Computed values

* B2 BaSe: hybrid DFT (HSE06) theoretical direct band gap 2.25 eV [expt.: BaSe (phase not stated): smallest direct gap 3.66 eV (2 K, at X)]
* CoNi2Zn2P2S2 in R-3m: r2SCAN+rVV10 mean atomic volume 15.1 Å3/atom
* CuGa2VN4 in Pc: DFT (r2SCAN) formation energy -0.51 eV per atom
* Fe2PdSe3 in Cmme, double counting: fixed, kelvin: 600: PBEsol+DMFT at 600 K with a fixed double counting, paramagnetic DMFT gap in the paramagnetic phase 0.0 eV, ratio of the DMFT effective mass to the band mass 2.07, DMFT-calculated electronic heat capacity coefficient per f.u. 19.7 mJ/(mol K²), long-time local moment from DMFT 1.50 Bohr magnetons, equal-time local moment from DMFT 2.34 Bohr magnetons
* LiCu5Al6Te12 in C2: DFT (r2SCAN) ρ_calc 5.03 g cm⁻³, E_hull (compound itself excluded from the hull) 4 meV/atom, cohesive energy E_c 3.40 eV per atom
* YCoNi4 in F-43m: DFT (r2SCAN) net magnetic moment μ 0.57 Bohr magnetons per atom
* Y6Co13Cu5 in Amm2: DFT (r2SCAN) (remark: the magnetic order is undecided) max. atomic moment 1.69 Bohr magnetons, saturation magnetization 0.52 T, magnitude of the spin polarization at the Fermi level 30 %, energy by which FM order is favored over the best competing order 3 meV per magnetic atom
* HfSbPS6 in P-1: r2SCAN+rVV10 ρ_calc 4.05 g cm⁻³, E_hull (compound itself excluded from the hull) 49 meV/atom, cohesive energy E_c 4.26 eV per atom
* Ti8C3N in P63mc: DFT (r2SCAN) net magnetic moment μ 0.00 Bohr magnetons per atom
* Ba2CrRuO6 in R-3m: DFT (r2SCAN) net magnetic moment μ 0.00 Bohr magnetons per atom
* KBaLaTi2ReO9 in P3m1: hybrid DFT (HSE06) formation energy -2.81 eV per atom
* A15 Nb3Si in Pm-3n, (210) surface plane: DFT (r2SCAN) surface energy 2.23 J/m2
* Cs3YAl2V8Si14O46 in P1: r2SCAN+U+rVV10 (remark: the magnetic order is undecided) net magnetic moment μ 0.05 Bohr magnetons per atom
* LaCu2InO5 in P1: DFT (r2SCAN) formation energy -1.84 eV per atom
* GeS2 in I41: hybrid DFT (HSE06) theoretical energy band gap 3.84 eV [expt.: GeS2 (amorphous, glass): optical gap 3.2 eV (approximate)]
* Ba3SiSe5 in P63mc: diffusion Monte Carlo on cohesion (with LDA's fixed nodes, against r2SCAN) DMC correction to the cohesive energy 0.04 eV per atom
* Cs3MnCl5 in I4/mcm: r2SCAN+U+rVV10 mean atomic volume 33.8 Å3/atom
* Nb2Fe3Zn in P63/mmc: r2SCAN+rVV10 formation energy -0.07 eV per atom
* LiYVO4 in Pbcm: r2SCAN+U max. atomic moment 0.70 Bohr magnetons, saturation magnetization 0.00 T, energy by which FM order is favored over the best competing order -54 meV per magnetic atom
* Sc2Se3 in R-3c: DFT (r2SCAN) G 33 GPa, Young's modulus 87 GPa
* PBr5 in P4/nmm: r2SCAN+rVV10 formation energy -0.33 eV per atom [expt.: PBr5 (Pbcm): formation enthalpy -276 kJ/mol (298 K, relative to white phosphorus)]
* V5Co2 in I4/mmm: DFT (r2SCAN) net magnetic moment μ 0.33 Bohr magnetons per atom
* Mn3SnN in Cmcm: DFT (r2SCAN) G 55 GPa, Young's modulus 137 GPa
* Y4CoPd3Sb4 in P-43m: r2SCAN+rVV10 formation energy -1.09 eV per atom